Computed values

| formula | system | method | remark | shortest Ir-Ir bond distance [angstrom] | longest Ir–Ir bond [angstrom] | Ir–Cl(ads) bond length [angstrom] |
|---|---|---|---|---|---|---|
| O-covered Ir(111) (0.25 ML, fcc sites, 2×2) | surface Ir atom (bonded to 9 Ir, and to Cl of the adsorbate; 1.2 Å below the adsorbate-free surface's top heavy atom) beside intact adsorbed SiH3Cl, areal coverage of 0.98 per square nanometer | r²SCAN+rVV10 | at best metastable, as a reacted form is lower | 2.72 | 2.73 | 2.55 |